DFT results

PBE gives the (11-20) surface plane of silicon carbide (space group P-6m2) (10.8 Å thick) a mean nearest-neighbour (NN) spacing of 1.715 Å, a slab thickness between the outermost nuclei of 9.572 Å and a separation of the closest pair of atoms of 1.365 Å.
PBEsol predicts that the (0001) surface of Sc2O3 (space group R-3c) (7.1 Å film) has a mean nearest-neighbour (NN) spacing of 2.025 Å, a slab thickness between the outermost nuclei of 4.604 Å and a separation of the closest pair of atoms of 1.953 Å.
PBEsol predicts that the (110) surface plane of magnesium tungstate (space group I41/amd) (9.5 Å thick) has a mean nearest-neighbour (NN) spacing of 1.836 Å, a slab thickness between the outermost nuclei of 9.007 Å and a separation of the closest pair of atoms of 1.792 Å.
r2SCAN predicts that the (010) surface plane of As3Nb4P (space group Cm) (8.5 Å thick) has a mean nearest-neighbour (NN) spacing of 2.521 Å, a slab thickness between the outermost nuclei of 7.008 Å and a separation of the closest pair of atoms of 2.404 Å.
PBEsol predicts that the (11-20) surface plane of AsCaSbZn2 (space group P3m1) (4.3 Å thick) has a mean nearest-neighbour (NN) spacing of 2.591 Å, a slab thickness between the outermost nuclei of 2.978 Å and a separation of the closest pair of atoms of 2.431 Å.
r2SCAN gives the (111) surface plane of cubic silver(I) oxide (space group Pn-3m) (5.6 Å thick) a mean nearest-neighbour (NN) spacing of 2.063 Å, a slab thickness between the outermost nuclei of 4.172 Å and a separation of the closest pair of atoms of 2.034 Å.
PBEsol gives the (110) surface plane of full-Heusler Co2FeSi (5.9 Å thick) a mean nearest-neighbour (NN) spacing of 2.365 Å, a slab thickness between the outermost nuclei of 4.046 Å and a separation of the closest pair of atoms of 2.317 Å.
PBE+D3(BJ) predicts that a 2D sheet of GaInSSe (space group R3m) (3 monolayers) has a mean nearest-neighbour (NN) spacing of 2.511 Å, a vertical distance between the top and bottom atoms of 21.17 Å and a mean spacing of neighbouring layers of 8.062 Å.
PBE+D3(BJ) gives a 2D sheet of tantalum disulfide (space group R-3m) (5 monolayers) a mean nearest-neighbour (NN) spacing of 2.466 Å, a vertical distance between the top and bottom atoms of 26.49 Å and a mean spacing of neighbouring layers of 5.850 Å.
PBE+D3(BJ) gives a sheet of In4TeSeS2 (space group Cm) (2 layers) a mean nearest-neighbour (NN) spacing of 2.597 Å, a vertical distance between the top and bottom atoms of 14.06 Å and a mean spacing of neighbouring layers of 8.423 Å.
PBE predicts that the (100) surface plane of FeB-type titanium monosilicide (6.5 Å thick) has a mean nearest-neighbour (NN) spacing of 2.447 Å, a slab thickness between the outermost nuclei of 4.848 Å and a separation of the closest pair of atoms of 2.380 Å.
PBE predicts that the (10-10) surface plane of AgLi (space group P63/mmc) (10.2 Å thick) has a mean nearest-neighbour (NN) spacing of 2.726 Å, a slab thickness between the outermost nuclei of 9.825 Å and a separation of the closest pair of atoms of 2.623 Å.
r2SCAN predicts that the (001) surface of B-Ta2O5 (space group C2/c) (8.0 Å film) has a mean nearest-neighbour (NN) spacing of 1.845 Å, a slab thickness between the outermost nuclei of 9.154 Å and a separation of the closest pair of atoms of 1.737 Å.
PBE gives the (010) surface plane of monoclinic zirconium dioxide (7.9 Å thick) a mean nearest-neighbour (NN) spacing of 2.027 Å, a slab thickness between the outermost nuclei of 6.833 Å and a separation of the closest pair of atoms of 1.932 Å.
PBEsol gives the (11-20) surface plane of CuPt-ordered AsIn2P (space group R3m) (4.2 Å thick) a mean nearest-neighbour (NN) spacing of 2.516 Å, a slab thickness between the outermost nuclei of 2.803 Å and a separation of the closest pair of atoms of 2.483 Å.
PBEsol predicts that the (001) surface plane of Al4Ni3 (space group C2/m) (6.2 Å thick) has a mean nearest-neighbour (NN) spacing of 2.395 Å, a slab thickness between the outermost nuclei of 4.918 Å and a separation of the closest pair of atoms of 2.329 Å.
r2SCAN gives the (111) surface of Cr (space group Im-3m) (8.9 Å film) a mean nearest-neighbour (NN) spacing of 2.290 Å, a slab thickness between the outermost nuclei of 7.651 Å and a separation of the closest pair of atoms of 2.170 Å.
PBEsol predicts that the (100) surface plane of AsBaFZn (space group P4/nmm) (8.4 Å thick) has a mean nearest-neighbour (NN) spacing of 2.495 Å, a slab thickness between the outermost nuclei of 6.541 Å and a separation of the closest pair of atoms of 2.409 Å.
PBEsol predicts that the (001) surface plane of B20 manganese monosilicide (space group P213) (6.7 Å thick) has a mean nearest-neighbour (NN) spacing of 2.333 Å, a slab thickness between the outermost nuclei of 5.271 Å and a separation of the closest pair of atoms of 2.316 Å.
PBEsol gives the (10-10) surface plane of wurtzite copper iodide (3.6 Å thick) a mean nearest-neighbour (NN) spacing of 2.503 Å, a slab thickness between the outermost nuclei of 1.730 Å and a separation of the closest pair of atoms of 2.503 Å.
PBE predicts that the (110) surface plane of cubic double perovskite BYNO (9.0 Å thick) has a mean nearest-neighbour (NN) spacing of 2.168 Å, a slab thickness between the outermost nuclei of 8.602 Å and a separation of the closest pair of atoms of 1.845 Å.
PBE gives the (010) surface of InAlGa2P4 (space group Cm) (7.9 Å film) a mean nearest-neighbour (NN) spacing of 2.372 Å, a slab thickness between the outermost nuclei of 6.582 Å and a separation of the closest pair of atoms of 2.320 Å.
PBEsol predicts that the (110) surface plane of CNTi2 (space group P4/mmm) (8.5 Å thick) has a mean nearest-neighbour (NN) spacing of 2.057 Å, a slab thickness between the outermost nuclei of 6.495 Å and a separation of the closest pair of atoms of 1.969 Å.
PBE predicts that the (11-20) surface of Pb2SSe (space group R-3m) (8.6 Å film) has a mean nearest-neighbour (NN) spacing of 2.789 Å, a slab thickness between the outermost nuclei of 6.482 Å and a separation of the closest pair of atoms of 2.750 Å.
PBE gives the (100) surface plane of stishovite (silica) (space group P42/mnm) (10.6 Å thick) a mean nearest-neighbour (NN) spacing of 1.750 Å, a slab thickness between the outermost nuclei of 10.27 Å and a separation of the closest pair of atoms of 1.700 Å.
PBEsol predicts that the (010) surface plane of Cd3HgTe4 (space group Cm) (4.6 Å thick) has a mean nearest-neighbour (NN) spacing of 2.740 Å, a slab thickness between the outermost nuclei of 2.831 Å and a separation of the closest pair of atoms of 2.737 Å.
r2SCAN predicts that the (11-20) surface plane of AlAsGaN (space group R3m) (3.6 Å thick) has a mean nearest-neighbour (NN) spacing of 1.964 Å, a slab thickness between the outermost nuclei of 2.817 Å and a separation of the closest pair of atoms of 1.806 Å.
PBE predicts that the (10-10) surface plane of C2SiTi (space group P63mc) (8.3 Å thick) has a mean nearest-neighbour (NN) spacing of 1.874 Å, a slab thickness between the outermost nuclei of 7.891 Å and a separation of the closest pair of atoms of 1.807 Å.
PBE gives the (11-20) surface plane of Al2AsP (space group P3m1) (5.9 Å thick) a mean nearest-neighbour (NN) spacing of 2.378 Å, a slab thickness between the outermost nuclei of 4.498 Å and a separation of the closest pair of atoms of 2.324 Å.
PBE gives the (110) surface plane of chalcopyrite copper gallium sulfide (space group I-42d) (5.7 Å thick) a mean nearest-neighbour (NN) spacing of 2.266 Å, a slab thickness between the outermost nuclei of 4.359 Å and a separation of the closest pair of atoms of 2.227 Å.
PBE predicts that a (001) film of ScN (about 9 Å thick, with In for the outermost Sc) has a mean nearest-neighbour (NN) spacing of 2.247 Å, a vertical distance between the top and bottom atoms of 6.989 Å and a nearest-neighbour distance from a substitution site to the rest of the slab of 2.253 Å.
PBE gives a 2D sheet of Ge3O8PbZn4 a mean nearest-neighbour (NN) spacing of 2.036 Å, a vertical distance between the top and bottom atoms of 1.662 Å, a cell parameter a of 7.750 Å, an average distance d_avg from Pb to the 4 nearest atoms of 2.412 Å and an average distance d_avg from Ge to the 4 nearest atoms of 2.118 Å.